Crystal & Symmetry & Theory & Remark & Result \\
\hline
rhombohedral AgIn2S3Cl & R-3m, no. 166 & r²SCAN shifted to the HSE06 gap & - & zero-frequency electronic refractive index 2.42; high-frequency dielectric constant 5.84; n at 589 nm 2.64; long-wavelength Δn 0.127; birefringence Δn at 589 nm 0.260; photon energy hν at the 1 per micron onset of direct absorption 2.18 eV \\
orthorhombic ZrTe6Cl6 & Pbcm, no. 57 & HSE06 & - & calculated E_g (direct) 1.87 eV; calculated fundamental gap including spin–orbit effects 1.72 eV; calculated lowest direct bandgap including spin-orbit interaction 1.76 eV \\
monoclinic Mn6Fe2Co & P21/m, no. 11 & r2SCAN & - & Mn–Co nearest-neighbor distance 2.49 Å; NN Mn–Mn separation 2.55 Å; NN Fe–Fe separation 2.56 Å \\
rhombohedral BaBiF6 & R-3m, no. 166 & HSE06 & - & calculated E_g (direct) 1.59 eV; calculated fundamental gap including spin–orbit effects 1.25 eV \\
rhombohedral ordered Cs1.5K0.5O3 & R-3c, no. 167 & r2SCAN & - & O 2p PDOS at E_F (states/eV/O atom) 1.65 \\
La6GaSn2 & P-62m & r2SCAN & - & ρ × λ (worst axis) 66.5 ×10⁻¹⁶ Ω m²; degree of spin polarization of the current 95 % \\
monoclinic C16H12CoN2O4 & Cc, no. 9 & r²SCAN+rVV10 & - & net magnetization 0.1 μB per atom \\
rhombohedral Hf2Mn3Ge & R-3m, no. 166 & r2SCAN & - & ⟨V_Bader⟩(Hf) 15.5 Å³; ⟨V_Bader⟩(Mn) 14.9 Å³; ⟨V_Bader⟩(Ge) 18.6 Å³ \\
NiIBr & P63mc & HSE06 & - & calculated E_g (direct) 2.67 eV; calculated fundamental gap including spin–orbit effects 1.99 eV \\
orthorhombic YMgGaSn & Pmmm, no. 47 & r2SCAN & metallic, and in good metals electrons carry most of the heat & electronic contribution to the thermal conductivity (WF law, PBEsol, 300 K) 48 W/m-K; Pugh ratio (K/G) 1.68; compressional wave velocity 4.44 km s⁻¹; v_t 2.56 km s⁻¹; average sound velocity 2.84 km s⁻¹; Debye characteristic temperature 300 K; minimum lattice contribution to the thermal conductivity 0.67 W/m-K \\
tetragonal Pt6CuGa2 & P42/mnm, no. 136 & r2SCAN & - & density of states at the Fermi level with spin-orbit coupling 0.61 per eV per atom \\
monoclinic Cs2(O2)Cl & C2/m, no. 12 & r²SCAN+rVV10 & - & on-site magnetic moment m_O 0.32 μ_B \\
monoclinic Rb2KTlCl4 & P2/m, no. 10 & r²SCAN+rVV10 & - & K–Cl nearest-neighbor distance 3.15 Å; Tl–Cl nearest-neighbor distance 3.19 Å; Rb–Cl nearest-neighbor distance 3.23 Å \\
monoclinic Pb2CdOsO6 & P21/c, no. 14 & r2SCAN & - & μ_0M 0.17 T; spin polarization ratio at the Fermi level 100 % \\
orthorhombic Ba2BiInTe5 & Cmc21, no. 36 & r²SCAN+rVV10 & - & per-atom electron population of the occupied Ba(5p) states 6.0; band center ε_5p − E_VBM of occupied Ba states -12.90 eV; per-atom electron population of the occupied Bi(6s) states 2.0; band center ε_6s − E_VBM of occupied Bi states -10.39 eV; per-atom electron population of the occupied Bi(6p) states 2.5; per-atom electron population of the occupied In(5s) states 1.1 \\
orthorhombic Co4NiPt & Pmmm, no. 47 & r2SCAN & - & Co–Ni nearest-neighbor distance 2.41 Å; NN Co–Co separation 2.46 Å; NN Pt–Pt separation 2.58 Å \\
hexagonal SrAu6In4 & P-6, no. 174 & r2SCAN & - & Au–In nearest-neighbor distance 2.67 Å; NN Au–Au separation 2.85 Å; Sr–Au nearest-neighbor distance 3.39 Å \\
tetragonal Y3ZrCu4 & P4/mmm, no. 123 & r2SCAN & - & per-atom electron population of the occupied Y(4d) states 2.3; DOS-weighted average of E − E_F over occupied Y 4d states -2.01 eV; per-atom electron population of the occupied Zr(4d) states 3.2; DOS-weighted average of E − E_F over occupied Zr 4d states -2.06 eV; per-atom electron population of the occupied Cu(3d) states 9.7; DOS-weighted average of E − E_F over occupied Cu 3d states -3.26 eV \\
orthorhombic iron(II) sulfite (FeSO3) & Pnma, no. 62 & r²SCAN+U & - & per-atom electron population of the occupied Fe(3d) states 6.2; band center ε_3d − E_VBM of occupied Fe states -3.36 eV; per-atom electron population of the occupied S(3p) states 2.1; band center ε_3p − E_VBM of occupied S states -6.03 eV; per-atom electron population of the occupied O(2p) states 5.0; band center ε_2p − E_VBM of occupied O states -4.61 eV \\
triclinic CdIn2Te3Se & P1, no. 1 & r²SCAN+rVV10 & - & EFG tensor eigenvalue V_zz for Cd 0.90 ×10²¹ V/m²; electric field gradient asymmetry η at the cadmium nucleus 0.88; EFG tensor eigenvalue V_zz for Se -16.1 ×10²¹ V/m²; electric field gradient asymmetry η at the selenium nucleus 0.59 \\
orthorhombic La3Cu2Si3 & Cmcm, no. 63 & r2SCAN & - & L* 74; CIE a* 2; b* value 4; CIELAB chroma C* 5 \\
CoTiTeO6 & P-31c & r²SCAN+U & - & net magnetization 0.0 μB per atom \\
MgTi5S10 & P-1 & r2SCAN & - & single-crystal elastic constant C44 36.5 GPa; single-crystal elastic constant C55 48.2 GPa; single-crystal elastic constant C66 29.4 GPa; single-crystal elastic constant C14 6.5 GPa; single-crystal elastic constant C15 -1.5 GPa; single-crystal elastic constant C16 1.9 GPa \\
monoclinic MnSc2TiO6 & P21/c, no. 14 & r²SCAN+U & - & cell volume per atom 11 A^3/atom \\